N12 run on MgP2 (space group Pna21), neutral P vacancy (site 2 of 2), 48-atom cell finished: calculated energy of the lowest unoccupied state relative to the highest occupied state = 0.226 eV
HSE06 run on TiVO4 (space group Pmc21), Va_O× center (next to 2 Ti and 1 V), 24-atom cell finished: calculated energy of the lowest unoccupied state relative to the highest occupied state = 1.315 eV, net spin magnetisation per cell = 4 μ_B, maximum spin magnetic moment on a single atom = 1.369 μ_B
rVV10 run on Hf2Sn2S3Se5 (space group P3m1), Bi_Se center (site 3 of 5), 1 in 15 (remark: doubtful: the moment doesn't fit the electron count, so bands are partly filled on this k-mesh) finished: calculated energy of the lowest unoccupied state relative to the highest occupied state = 0.000 eV
DD-PBE0 run on LaO2 (space group C2/m), P_O center (5-fold site), 1 in 36 finished: calculated energy of the lowest unoccupied state relative to the highest occupied state = 2.270 eV, net spin magnetisation per cell = 1 μ_B, maximum spin magnetic moment on a single atom = 0.292 μ_B
SOGGA11 run on GaAl5N3P3 (space group P3m1), Sn_P center (next to 4 Al), 1 in 12 finished: calculated energy of the lowest unoccupied state relative to the highest occupied state = 0.000 eV
LDA run on SnSi10C (space group Pm), Si_C× center, 72-atom cell finished: calculated energy of the lowest unoccupied state relative to the highest occupied state = 0.000 eV
OFR2 run on Hg4SSe2Te (space group Pmm2), Ag substituting for Hg (next to 2 Se and 2 Te), 1 in 16 finished: calculated energy of the lowest unoccupied state relative to the highest occupied state = 0.000 eV
HSE06 run on CrPd2O6, sheet finished: calculated energy of the lowest unoccupied state relative to the highest occupied state = 1.628 eV, maximum spin magnetic moment on a single atom = 1.853 μ_B
r2SCAN+rVV10 run on Mg3Cd2ZnTe6 (space group P-4m2), neutral Cd vacancy, 48-atom cell finished: calculated energy of the lowest unoccupied state relative to the highest occupied state = 0.000 eV
r2SCAN+rVV10 run on In4Ga2PAs5 (space group P1), Hg_In center (site 1 of 4), 1 in 12 finished: calculated energy of the lowest unoccupied state relative to the highest occupied state = 0.000 eV
PBEsol run on Ti3InN (space group Pm-3m), Zn substituting for In, 1 in 8 finished: calculated energy of the lowest unoccupied state relative to the highest occupied state = 0.000 eV
HSE06 run on SnGe3 (space group Pmm2) finished: calculated energy of the lowest unoccupied state relative to the highest occupied state = 0.000 eV
PBEsol+D3(BJ) run on Bi2SbSe3 (space group P-3m1), Bi_i× center, 36-atom cell finished: calculated energy of the lowest unoccupied state relative to the highest occupied state = 0.000 eV
SCAN+rVV10 run on CuCrGeS4 (space group C2/m), neutral Ge-on-S antisite (next to 1 Cr, 1 Cu and 2 Ge), 28-atom cell (remark: doubtful: the moment doesn't fit the electron count, so bands are partly filled on this k-mesh) finished: calculated energy of the lowest unoccupied state relative to the highest occupied state = 0.000 eV
PBEsol run on HgZn3SeTe3 (space group R3m), Al_Hg center (site 2 of 2), 16.7% Al finished: calculated energy of the lowest unoccupied state relative to the highest occupied state = 0.000 eV
HSE06 run on GeS2 (space group I-42d), Nb substituting for Ge, 1 in 10 finished: calculated energy of the lowest unoccupied state relative to the highest occupied state = 1.671 eV, net spin magnetisation per cell = 1 μ_B, maximum spin magnetic moment on a single atom = 0.580 μ_B
HSE06 run on Rb5NaO2Te (space group P4/mmm), neutral Te-on-Na antisite, 36-atom cell finished: calculated energy of the lowest unoccupied state relative to the highest occupied state = 1.063 eV, net spin magnetisation per cell = 1 μ_B, maximum spin magnetic moment on a single atom = 0.267 μ_B
B3PW91 run on NaNdTiO4 (space group P4/nmm) finished: calculated energy of the lowest unoccupied state relative to the highest occupied state = 4.123 eV, maximum spin magnetic moment on a single atom = 2.824 μ_B
SCAN+rVV10 run on WZ indium arsenide, Pb_In center, 1 in 24 finished: calculated energy of the lowest unoccupied state relative to the highest occupied state = 0.000 eV
HSE06 run on Sc2CrH6 (space group Fm-3m), vanadium substituting for Cr, 1 in 4 finished: calculated energy of the lowest unoccupied state relative to the highest occupied state = 0.926 eV, net spin magnetisation per cell = 1 μ_B, maximum spin magnetic moment on a single atom = 0.791 μ_B
HSE12 run on Mo4S7Te (space group P3m1), In_Mo center (site 4 of 4), 1 in 12 (remark: doubtful: the moment doesn't fit the electron count, so bands are partly filled on this k-mesh) finished: calculated energy of the lowest unoccupied state relative to the highest occupied state = 0.000 eV, net spin magnetisation per cell = 2 μ_B, maximum spin magnetic moment on a single atom = 0.422 μ_B
r²SCAN run on Ga8PAs4Sb3 (space group R3m), neutral Sb vacancy (site 2 of 3), 48-atom cell finished: calculated energy of the lowest unoccupied state relative to the highest occupied state = 0.000 eV
PBEsol run on In3Ga3As4Sb2 (space group Pmm2), Si_Sb center (next to 4 In), 1 in 4 finished: calculated energy of the lowest unoccupied state relative to the highest occupied state = 0.000 eV
HSE06 run on Ga3AlAs2Sb2 (space group P1), H_i× center, 32-atom cell finished: calculated energy of the lowest unoccupied state relative to the highest occupied state = 0.000 eV